Simulation summary

ωB97M-V/SMD//B3LYP-D4 run on Mo–O bond cleavage in MoO2(OH)-OMoO2OH (a cluster model of MoO3) by HF2⁻ in aqueous solution, 4 additional explicit waters, etchant concentration 1 mol/L, via initial coordination of the entering group to the metal (remark: this method missed its lab check; includes the metal's uptake of water; the metal may hold too few waters; forms with a further bridge, which can be much lower, were left out) finished: third-intermediate free energy relative to infinitely separated reactants (non-water ligand added to the metal, bond still intact, T = 25 °C) = -36.4 kJ/mol, fourth transition-state free energy with respect to infinitely separated reactants (molybdenum–oxygen bond cleavage, 25 °C) = -15.1 kJ/mol, relative free energy of the product complex (PC) at 25 °C, with the sum of the isolated reactants set to zero = -43.5 kJ/mol
DFT (r2SCAN) run on excess In atom in non-crystalline Hf41Si11N48, relaxed from the largest voids, site-averaged (remark: not checked against measurements; a learned potential made the glass) finished: solution energy with respect to elemental bulk In = 1.44 eV
transition-state theory on rev-vdW-DF2//r2SCAN+rVV10 run on amorphous SiO2 with a surface OH density of 4.1 nm⁻², etch step (*O)2SiF2 + SF4(g) → (*O)SiF3 + *OSF3 (SF4 breaking the Si-O back bond; once the site has reacted with 1 HF), attack on the 1.61 Å bond of the Si with pre-reaction bonds to F (1.57, 1.58 Å) and O (1.59, 1.61 Å), in a cell of 1.45 nm² (remark: r2SCAN+rVV10 missed its lab check on barriers; a higher saddle may lie on the way; a lower path may exist; one patch of a glass that a learned potential made; one site of one small amorphous model; the surface is metastable, as it has a lower form) finished: log base 10 of the number of barrier crossings per second per open site from the gas at 25 °C and 1 Torr = -1.7, log base 10 of the number of barrier crossings per second per open site from the gas at 250 °C and 1 Torr = -0.8, log base 10 of the number of barrier crossings per second per open site from the gas at 600 °C and 1 Torr = -0.1, log10 of the rate constant in s⁻¹ for passage from the adsorbed state through the TS at 25 °C = 0.6, log10 of the rate constant in s⁻¹ for passage from the adsorbed state through the TS at 250 °C = 5.1, log10 of the rate constant in s⁻¹ for passage from the adsorbed state through the TS at 600 °C = 7.5
transition-state theory on r2SCAN+rVV10 run on GeSe (amorphous), one He atom, single-cell bottleneck, center-to-nearest-atom distance 1.94 Å in the pristine glass, closest approach 2.47 Å between He and Ge (remark: not checked against measurements; a learned potential made the glass; uncertain by an order of magnitude or more; a real film may be far more permeable) finished: log_10 of the 25 °C dilute-gas permeability through that cell, expressed in mol s⁻¹ m⁻¹ Pa⁻¹ = -25.6, log_10 of the 200 °C dilute-gas permeability through that cell, expressed in mol s⁻¹ m⁻¹ Pa⁻¹ = -21.1, log_10 of the 400 °C dilute-gas permeability through that cell, expressed in mol s⁻¹ m⁻¹ Pa⁻¹ = -18.7
LAK on r2SCAN geometries run on a-In–Ga–Zn–O with cation ratio In:Ga:Zn = 3:2:1, In atom (bonded to 6 O; 3.66 Å from the defect) at an O vacancy holding one H (charge -1; as H on metal; the missing O was bonded to 1 In, 2 Ga and 1 Zn; nearest metals Ga at 1.8 Å, In at 1.9 Å, Ga at 2.3 Å, Zn at 2.3 Å and Ga at 3.5 Å) (remark: such values missed their lab check, which had only other elements; a learned potential made the glass; metals trap two of the electrons, and in HSE06 such forms are almost never as stable as charge +1) finished: nuclear quadrupole interaction constant C_Q(¹¹⁵In) = -117 MHz
ωB97M-V/C-PCM//B3LYP-D4 run on cleavage of the Si–N bond in the silicon nitride model cluster Si(OH)2F-NHSiH3 by aqueous OH⁻ in the presence of N(CH3)4⁺, 1 M pre-complexed etchant, +3 explicit H2O, associative route (remark: this method missed its lab check; ωB97M-V's Si-N barriers are far below those from measured etch rates) finished: ΔG‡ at 25 °C (maximum rise in G from the reactants or any prior minimum) = 46.5 kJ/mol, decadic logarithm of the Eyring–Polanyi rate per bond in s⁻¹ at 25 °C with the pre-formed etchant complex at 1 mol dm⁻³ = 4.6
DD-PBE0 on HSE06 geometries run on m-HfO2, Lu on the Hf site paired with Cu in an interstitial position, charge -1, spin 1/2, about C1 symmetry, nucleus: Cu with 4 O at 1.96 to 2.34 Å, 3 Hf at 2.59 to 2.74 Å and 1 Lu at 2.64 Å, part of the defect and with the most spin (remark: not checked against measurements; this charge is never the stable one) finished: e²Qq/h for ⁶³Cu = -42.3 MHz
LAK on r2SCAN geometries run on Ga-Zn-O in the amorphous phase (Ga:Zn at. ratio 1:5), O atom (bonded to 1 Ga and 3 Zn at 1.88 to 2.01 Å), quenched sample no. 3, free of defects (remark: such values missed their lab check; a learned potential made the glass) finished: ¹⁷O C_Q = 1.47 MHz